CH₃CHCHC* → CH₂CHCHC* + H* on Al/Cu-terminated θ-CuAl₂(101) was studied in harmonic transition-state theory on RPBE//rev-vdW-DF2 (remark: the surface itself rearranges), where its log10 of the backward rate constant in s⁻¹ (300 °C, per site at unit coverages) equals 6.5.
Within harmonic transition-state theory on RPBE//rev-vdW-DF2, surface Al(CH₃)₃ splitting into Al(CH₃)₂ and CH₃, all adsorbed, on Al/Sc-terminated Al₃Sc(111) precovered with 8.6 CH₃ per nm² (cell cross-section 1.16 nm^2) (remark: the barrier may be too high, as the path starts above the reactants' lowest state) is found to have a log10 of the backward rate constant in s⁻¹ (300 °C, per site at unit coverages) of 5.3 and a log10 of the reaction probability per collision from the gas (300 °C, if the layer doesn't block it) of -33.1.
the dissociation of Ta(NH)I₃* into TaNI₃* and H* on N-terminated ε-TaN(101̄1) was studied in harmonic transition-state theory on r2SCAN+rVV10//rev-vdW-DF2 (remark: the same calculation in rev-vdW-DF2 missed its lab check on barriers; further bonds break past the saddle), where its log10 of the backward rate constant in s⁻¹ (300 °C, per site at unit coverages) equals -14.8.
Within harmonic transition-state theory on optB88-vdW//rev-vdW-DF2, the reaction MoCp2* → Mo(Cp)* + (Cp)* on Si-terminated hexagonal MoSi2(10-11) (remark: the same calculation in rev-vdW-DF2 missed its lab check on barriers) is found to have a log10 of the backward rate constant in s⁻¹ (300 °C, per site at unit coverages) of 2.0.
the reaction HfI₄* + SiCl₃* → HfI₃* + SiCl₃I* on Si-terminated HfSi(210) (axes b < c < a) was studied in harmonic transition-state theory on rev-vdW-DF2 (remark: this method missed its lab check on barriers; an adsorbate has partly split; close to its periodic image, so may depend on the cell's size; the barrier may be too low, as DFT didn't follow the whole path; a much lower path may exist), where its log10 of the backward rate constant in s⁻¹ (300 °C, per site at unit coverages) equals 6.1.
Within harmonic transition-state theory on RPBE//rev-vdW-DF2, Si₂H₆* → SiH₃SiH₂* + H* on Ir(211) at an hfac precoverage of 1.6 nm⁻² (1.82 nm² cell, hfac: hexafluoroacetylacetonate) (remark: a bond is so stretched that an adsorbate may be little more than its pieces) is found to have a log10 of the backward rate constant in s⁻¹ (300 °C, per site at unit coverages) of -17.0.
Within harmonic transition-state theory on rev-vdW-DF2, the reaction HCOOH* → CHOH* + O* on Ru(0001) precovered with 2.9 TMM per nm² (1.02 nm² cell, tmm: trimethylenemethane) (remark: this method missed its lab check on clean surfaces' barriers; an adsorbed state may be short-lived; the barrier may be too high, as the path starts above the reactants' lowest state) is found to have a log10 of the backward rate constant in s⁻¹ (300 °C, per site at unit coverages) of 2.5.
the elementary step N₂O* → NO* + N* on EtCp-covered Rh(111) (1.9 EtCp nm⁻²) (cell cross-section 1.57 nm^2) was studied in harmonic transition-state theory on RPBE//rev-vdW-DF2, where its log10 of the backward rate constant in s⁻¹ (300 °C, per site at unit coverages) equals -2.5 and its log10 of the reaction probability per collision from the gas (300 °C, if the layer doesn't block it) equals -7.1.